With SevenNet-0 (machine-learned potential), we obtain for monoclinic PtNi3 (C2/m) an E_f of -0.05 eV atom⁻¹. Calculations on an iron substitutional on chromium in a sheet of CrMn2O6 (site fraction 1/4) with PBE yield a substitution energy E_sub of 2.06 eV. Calculations on a (10-10)-oriented surface of InN (indium nitride) (12.3 Å thick layer) with PBE+D3 yield a surface energy γ of 1.43 J m-2. Calculations on the (11-20) surface of BaMg2P2 (P-3m1) (6.6 Å film) with PBE+D4 yield a valence band maximum below the vacuum level of 3.86 eV. Calculations on rhombohedral ScSbSeTe2 (R3m) with r2SCAN+D3(BJ) yield a hole effective mass (harmonic mean over directions) of 0.540 m0. With r²SCAN, we obtain for a (001)-oriented surface of NaCl-type magnesium selenide (8.2 Å thick layer) a surface energy γ of 0.42 J m-2. With PBE, we obtain for monoclinic Ta4Nb2CN5 (Pm) an E_f of -1.06 eV atom⁻¹. With r²SCAN, we obtain for a neutral O interstitial in Au3Ag (C2/m) (36-atom cell) a DOS near EF (about ±0.4 eV) of 0.265 states/eV per atom. Calculations on a 2D sheet of gamma-indium monoselenide (R3m) (3 monolayers) with PBE+D3(BJ) yield a hole effective mass (harmonic mean over directions) of 1.494 m0. Calculations on a selenium substitutional on antimony (site 3 of 4) in trigonal Al3AsSb2 (P3m1) (site fraction 1/12) with PBEsol yield a substitution energy E_sub of -0.34 eV. With LAK, we obtain for monoclinic NbV3O10 (Pm) (remark: doubtful) a hole effective mass (harmonic mean over directions) of 4.647 m0. Calculations on rhombohedral CsRbSBr3I3 (R3m) with PBE (remark: doubtful) yield a me* of 0.27 m0. With PET-OMAD-S (machine-learned potential), we obtain for the (100) surface of PtCuAl4 (I422) (6.0 Å film) a surface energy γ of 1.48 J m-2. With PET-OMat-S (machine-learned potential), we obtain for a neutral Se vacancy (site 1 of 3) in Ta2Se5 (Pbam) (28-atom cell, Se-rich) a formation energy E_f of 2.35 eV. With MACE-MPA-0 (machine-learned potential), we obtain for GeO2 (P6422) an E_f of -1.74 eV atom⁻¹. In experiments on GeO2 (phase not stated), the formation enthalpy is -128.6 kcal/mol, or -1.859 eV/atom (298 K). With r²SCAN, we obtain for the (001) surface of Mn2SiGe (P21) (13.8 Å film) (remark: doubtful: it includes the strain energy of another functional's geometry) a surface energy γ of 1.55 J m-2. Calculations on neutral hydrogen at an interstitial site in trigonal WNb2 (P-3m1) (biaxially strained by +1% in the (0001) plane ({111} in cubic notation), cell of 27 atoms) with PBE yield a displacement d_max of the most displaced host atom of 0.073 Å. With PBEsol, we obtain for trigonal KAgBr2 (P-3m1) a volume of 28.0 Å^3/atom. With r²SCAN, we obtain for the (100) surface of ZrVP (Pnma) (9.8 Å film) an electron work function of 4.63 eV. Calculations on a (100)-oriented surface of monoclinic Mg4PdZn (C2/m) (20.1 Å thick layer) with PBEsol (remark: doubtful: it includes the strain energy of another functional's geometry) yield a surface energy γ of 0.95 J m-2. With SevenNet-l3i5+D3(BJ) (machine-learned potential), we obtain for neutral lithium at an interstitial site in tetragonal Na2HgO2 (I4/mmm) (relative to the pure elements, supercell of 25 atoms) a formation energy E_f of -1.34 eV. Calculations on monoclinic Ga4Al3Sb7 (Cm) with r²SCAN yield a lattice parameter a of 18.95 Å, a b-axis length of 4.355 Å and a unit cell dimension c of 10.64 Å. With revTPSS, we obtain for orthorhombic Ta2NbSi6 (C222) a DOS near EF (about ±0.4 eV) of 0.307 states/eV per atom. With LDA, we obtain for a 2D sheet of HfSn2Te5Se (remark: doubtful) an electron work function of 5.40 eV. With PBE, we obtain for a (110)-oriented surface of tetragonal tungsten disilicide (I4/mmm) (9.1 Å thick layer) a DOS near EF (about ±0.2 eV) of 0.485 states/eV per atom. With PBE, we obtain for a (11-20)-oriented surface of hexagonal LiScS2 (P-6m2) (8.7 Å thick layer) (remark: doubtful: it includes the strain energy of another functional's geometry) a surface energy γ of 0.34 J m-2. With PBE, we obtain for a (001)-oriented surface of Ir (iridium) (9.6 Å thick layer) (remark: doubtful: it includes the strain energy of another functional's geometry) a surface energy γ of 2.78 J m-2. With PBEsol, we obtain for a (010)-oriented surface of orthorhombic CsI3 (cesium triiodide) (Pnma) (6.8 Å thick layer) a mean nearest-neighbour distance of 3.141 Å, a slab thickness d between the centres of the outermost atoms of 3.752 Å and a minimum nearest-neighbour distance of 2.896 Å. Calculations on a (101)-oriented surface of tetragonal SrCo2As2 (I4/mmm) (3.7 Å thick layer) with PBE yield a DOS near EF (about ±0.2 eV) of 1.495 states/eV per atom. With r²SCAN, we obtain for monoclinic GeSnO4 (C2) (remark: doubtful: it includes the strain energy of another functional's geometry) an E_f of -1.58 eV atom⁻¹. With PBEsol, we obtain for rhombohedral TaNb3C4 (R-3m) an E_f of -0.65 eV atom⁻¹. Calculations on trigonal Mg3SSeTe (P3m1) with PBE yield a lattice parameter a of 4.277 Å and a unit cell dimension c of 10.55 Å.